Simulation summary

1. bare TiN(100), reaction RuCpEt(CO)2 → Ru(C5H5)(CO)2* + Et* (RuCpEt(CO)2 = dicarbonyl(cyclopentadienyl)(ethyl)ruthenium) at a full inhibitor layer of acetic acid (bound by AcOH → C2H3O2* + ½ H2; 5.6 per nm²), less one molecule per cell,, 1.78 nm² cell, gas at 10 Pa: transition-state theory on rev-vdW-DF2//r2SCAN+rVV10 (remark: not checked against measurements; the product can fall back, so it assumes a further step that takes 1 s; with estimated vibrations) log10 of the net rate per site in s⁻¹, ignoring competing reactions (150 °C) -15.0, log10 of the net rate per site in s⁻¹, ignoring competing reactions (250 °C) -15.0, log10 of the net rate per site in s⁻¹, ignoring competing reactions (350 °C) -15.0
2. clean c-TaN(100), distorted, H2O adsorbed on a full inhibitor layer of butylphosphonic acid (bound by BuPO3H2 → PC4H10O3* + ½ H2; 5.2 per nm²), cell footprint 1.54 nm²: r2SCAN+rVV10 (remark: this method missed its lab check on layers' densities and losses; the ideal slab's distortion is peculiar to this cell; the reference surface relaxed to a lower form) molecular adsorption energy (negative if bound) -0.15 eV